| formula | symmetry | case | method | remark | result | measured |
|---|---|---|---|---|---|---|
| gas-phase dissociative ionization e⁻ + CuH(hfac) → CuH + hfac⁺ (rearranged) + 2 e⁻ | - | hfac: hexafluoroacetylacetonato | ωB97M-V//ωB97X-D3(BJ) | not checked against measurements | thermochemical reaction threshold ΔE(0 K) 12.71 eV | - |
| amorphous SiO2 with 4.1 OH/nm² | - | reaction O-[C4H12NSi]* + Ti(NMe2)4 → O-Ti(NMe2)3* + [C4H12NSi]NMe2 (Ti(NMe2)4 = tetrakis(dimethylamido)titanium) at a full inhibitor layer of bis(dimethylamino)dimethylsilane (bound by SiMe2(NMe2)2 + H* → SiC4H12N* + C2H7N; 2.1 per nm²), less one molecule per cell,, in-plane cell area 1.45 nm² | r2SCAN+rVV10 | not checked against measurements; a higher saddle may lie on the way; an unconfirmed saddle; one patch of a glass that a learned potential made; the reference layer relaxed to a lower form; the slab has a lower form | ΔE‡ relative to the separated reactants 0.67 eV; ETS − EIS, with the adsorbed state as initial state (IS) 1.43 eV | - |
| the gas-phase dissociative ionization e⁻ + MgHEt → MgH + C2H5⁺ + 2 e⁻ | - | - | CCSD(T)//ωB97X-D3(BJ) | not checked against measurements | thermochemical reaction threshold ΔE(0 K) 10.53 eV | - |
| a shorted capacitor of tetragonal (P4mm) PbTiO3 (001) between Pt(001) electrodes | - | 17 cation planes thick, ending in PbO, fcc Pt strained to fit the film, abrupt single-domain model, with Ca in place of all the outermost cations at its top interface, polarized toward the top interface | r2SCAN+rVV10 | not checked against measurements | out-of-plane strain ε33 at the film's midplane (reference: bulk at the same in-plane lattice) -3.5 %; mean out-of-plane polar cation–anion displacement δz in the bulk crystal 0.41 Å | - |
| alpha-arsenic selenide | - | substitutional Cl on the Se site (Cl_Se), occupying 4e with 2 As neighbours at an average 2.41 Å | r2SCAN+rVV10 with HSE06 band edges | this method missed its lab check | highest stable defect charge state 1 e; lowest charge state that is stable -1 e | - |
| w-GaN:La with La at 8.33% of cation sites | - | unstressed, one Ga44La4N48 SQS, uniform polarity inversion across the flat-layer hexagonal state | DFT-LDA | the same calculation in r2SCAN+rVV10 missed its lab check; real films switch at far lower fields | forward-switching intrinsic Ec, from the steepest gradient of the energy–polarization path 37.1 MV/cm; intrinsic coercive field for backward switching, from the steepest slope of the energy path 36.9 MV/cm | - |
| polar orthorhombic (Pca21) Hf0.5Zr0.5O2 with La on 3.12% of the cation sites and Ta on 3.12% of the cation sites | - | stress-free, one quasi-random Hf15Zr15LaTaO64 cell, single domain, axis 1 the long one and 3 along the polarization as counted from fluorite | HSE06 hybrid DFT | not checked against measurements | piezoelectric modulus e33 -1.47 C/m2; piezoelectric modulus e31 -2.25 C/m2; piezoelectric modulus e32 -1.61 C/m2; piezoelectric modulus e15 -0.35 C/m2; piezoelectric modulus e24 0.60 C/m2 | - |
| gaseous GeF(OH)2 | - | name: fluorodihydroxogermanium | CCSD(T)//ωB97X-D3(BJ) | not checked against measurements | vertical ionisation energy (VIE) 9.61 eV; first adiabatic ionization energy 8.34 eV; EA_vert 2.03 eV; adiabatic electron affinity (EA_a) 2.90 eV; anion VDE 3.79 eV | - |
| missing O atom with 2 H atoms added, near the boundary of amorphous HfO2 on amorphous In2O3 | - | 1.3 angstroms inside the In2O3 (amorphous) from interface 1 | HSE06 hybrid DFT | one site in one model; a nearby site is lower; a lower state of another sort isn't counted; a lower structure may be missing; the passivant doesn't stay bonded at the defect; not checked against measurements | ΔE of the passivation reaction with H2 molecules as reference, EF = midgap of a-In2O3 (ΔE < 0 exothermic) -3.06 eV | - |
| a-InGaZnO (In:Ga:Zn = 1:1:2) | - | In atom (neighbours O at 2.07, 2.08, 2.25 and 2.26 Å; H at 1.71 Å; nearest metal Zn at 2.96 Å; 1.71 Å from the defect) at an O vacancy holding two H (charge 0; as two H on metals; the missing O was bonded to 2 In and 2 Zn; nearest metals Zn at 2.1 Å, Zn at 2.2 Å, In at 2.2 Å, In at 2.5 Å and Zn at 3.5 Å) | HSE06 ΔSCF on r2SCAN geometries | not checked against measurements; a learned potential made the glass | core-electron binding energy shift ΔCEBE of In 3d from the In mean in the defect-free film 0.25 eV | - |
| Si40C44H60 model of a-SiC:H at 42 at% H | - | reaction Si-Si + HCl → Si-Cl + H-Si of one molecule with one Si-Si bond, at one 2.4 Å Si–Si bond selected for a low-lying TS, attacked centre linked to 3 C and 1 Si, leaving centre to 3 C and 1 Si with its back bonds at 96°, 101° and 118° to that bond | PBE0-D3(BJ) on r2SCAN+rVV10 geometries | the same calculation in r2SCAN+rVV10 missed its lab check on reaction energies; the glass is a bond-switching model; other bonds change too | overall reaction energy from the free gas molecule and guest-free glass to the product (negative if downhill) -0.26 eV | - |
| rock-salt ScBi | Fm-3m | - | RPBE | without dispersion, so weakly bound layers or chains may lie too far apart | lattice constant a 6.095 Å | a = 5.954 Å (NaCl type, X-ray diffraction) |